Simulation summary

formula	space group	case	method	remark	result
monoclinic HfO₂	-	Lu_{Hf}-Ta_{Hf} associate	HSE06	-	binding energy for (Lu_{Hf}–Ta_{Hf})⁺¹ from Lu_{Hf}⁰ + Ta_{Hf}⁺¹ (positive if bound) 0.10 eV; binding energy for (Lu_{Hf}–Ta_{Hf})⁰ from Lu_{Hf}⁻¹ + Ta_{Hf}⁺¹ (positive if bound) 0.30 eV; binding energy for (Lu_{Hf}–Ta_{Hf})⁻¹ from Lu_{Hf}⁻¹ + Ta_{Hf}⁰ (positive if bound) 0.07 eV; binding energy for (Lu_{Hf}–Ta_{Hf})⁻² from Lu_{Hf}⁻¹ + Ta_{Hf}⁻¹ (positive if bound) -0.14 eV
wurtzite ZnO	P63mc	N on O's site next to interstitial Li	HSE06	N_O–Li_i(+4) may not be converged; the host may rearrange around N_O(+3)	binding energy for Fermi level at the valence band maximum (positive if bound) -1.14 eV
monoclinic Ga₂O₃	-	Be_{Ga}-Be_{Ga} associate	HSE06	the host may rearrange around Be_Ga–Be_Ga(+2)	binding energy for (Be_{Ga}–Be_{Ga})⁺² from Be_{Ga}⁺¹ + Be_{Ga}⁺¹ (positive if bound) 0.32 eV
zinc-blende SiGe	F-43m	P on Si's site next to a vacancy of Ge, an ordered alloy	HSE06	P_Si–v_Ge(0) can rearrange into a lower defect; P_Si(+1) can rearrange into a lower defect; v_Ge(-1) can rearrange into a lower defect	binding energy for (P_{Si}–V_{Ge})⁰ from P_{Si}⁺¹ + V_{Ge}⁻¹ (positive if bound) 1.15 eV
zircon-type ZrSiO₄	-	La_{Zr}-V_{O} associate	HSE06	-	binding energy for (La_{Zr}–V_{O})⁺² from La_{Zr}⁰ + V_{O}⁺² (positive if bound) 0.83 eV; binding energy for (La_{Zr}–V_{O})⁺¹ from La_{Zr}⁻¹ + V_{O}⁺² (positive if bound) 1.18 eV; binding energy for (La_{Zr}–V_{O})⁻¹ from La_{Zr}⁻¹ + V_{O}⁰ (positive if bound) 0.55 eV; binding energy for (La_{Zr}–V_{O})⁻² from La_{Zr}⁻¹ + V_{O}⁻¹ (positive if bound) 0.20 eV
diamond cubic Si	Fd-3m	B on Si's site next to Te on Si's site	HSE06	-	binding energy for (B_{Si}–Te_{Si})⁺¹ from B_{Si}⁻¹ + Te_{Si}⁺² (positive if bound) 0.92 eV; binding energy for (B_{Si}–Te_{Si})⁰ from B_{Si}⁻¹ + Te_{Si}⁺¹ (positive if bound) 0.61 eV
HfZrO₄	Pc	Al_{Hf}-Ta_{Hf} associate, ordered alloy structure	r2SCAN	some electrons of Al_Hf–Ta_Hf(-4) may be the host's own; Al_Hf–Ta_Hf(-4) may not be converged; some electrons of Ta_Hf(-3) may be the host's own	binding energy for (Al_{Hf}–Ta_{Hf})⁻⁴ from Al_{Hf}⁻¹ + Ta_{Hf}⁻³ (positive if bound) -0.20 eV
m-ZrO₂	-	La_{Zr}-Si_{Zr} associate	r2SCAN	the host may rearrange around La_Zr–Si_Zr(+1)	binding energy for (La_{Zr}–Si_{Zr})⁺¹ from La_{Zr}⁰ + Si_{Zr}⁺¹ (positive if bound) 0.90 eV
4H-SiC	-	Ga_{Si}-Fᵢ associate	HSE06	-	binding energy for Fermi level at the valence band maximum (positive if bound) 0.31 eV; binding energy for Fermi level in the middle of the gap (positive if bound) -0.33 eV; binding energy for Fermi level at the conduction band minimum (positive if bound) -0.33 eV; binding energy for neutral pair from neutral constituents (positive if bound) 2.19 eV
bixbyite In₂O₃	Ia-3	C_{O}-Si_{In} associate	PBE0	C_O–Si_In(+3) has rearranged away from the named sites	binding energy for (C_{O}–Si_{In})⁺³ from C_{O}⁺² + Si_{In}⁺¹ (positive if bound) 1.29 eV
wurtzite GaN	-	Ca_{Ga}-Mn_{Ga} associate	HSE06	-	binding energy for (Ca_{Ga}–Mn_{Ga})⁺¹ from Ca_{Ga}⁰ + Mn_{Ga}⁺¹ (positive if bound) 1.21 eV; binding energy for (Ca_{Ga}–Mn_{Ga})⁰ from Ca_{Ga}⁻¹ + Mn_{Ga}⁺¹ (positive if bound) 0.85 eV; binding energy for (Ca_{Ga}–Mn_{Ga})⁻¹ from Ca_{Ga}⁻¹ + Mn_{Ga}⁰ (positive if bound) 0.37 eV; binding energy for (Ca_{Ga}–Mn_{Ga})⁻² from Ca_{Ga}⁻¹ + Mn_{Ga}⁻¹ (positive if bound) -0.46 eV
corundum (Al₂O₃)	-	Si_{Al}-Ti_{Al} associate	PBE0	some electrons of Si_Al(-2) may be the host's own	binding energy for (Si_{Al}–Ti_{Al})⁻³ from Si_{Al}⁻² + Ti_{Al}⁻¹ (positive if bound) -0.08 eV